DFT results

1. Hf5Ni3 in No. 123: PBEsol+SOC calculated bandgap energy 0.00 eV
2. LuAlTa2O8 in No. 65: PBEsol0 calculated bandgap energy 4.82 eV